Crystal  Symmetry  Case  Functional  Surface energy [J/m2]
NaCdGe(10-2) surface  P2₁/c, monoclinic  -  r²SCAN  0.51
Sc₃AsTe₂(01-12) surface  R-3m, rhombohedral  -  r2SCAN+rVV10  0.91
Zr6As2O  C2/m  (001) surface  PBEsol  1.97
Zr₃PbC(010) surface  Cmcm, orthorhombic  -  r²SCAN  1.44